First-principles data

## TiZrCa$_{2}$O$_{6}$ (P2$_{1}$/c)
r2SCAN results
minimum titanium–oxygen bond distance d$_{min}$: 1.97 angstrom
minimum zirconium–oxygen bond distance d$_{min}$: 2.09 angstrom
minimum calcium–oxygen bond distance d$_{min}$: 2.33 angstrom

## Sn$_{4}$Ga$_{3}$CaBa$_{2}$ (P$\bar{4}$m2)
r2SCAN results
abs(C$_{Q}$) for Ca: 1.70 MHz
highest-frequency Ca NQR line: 0.364 MHz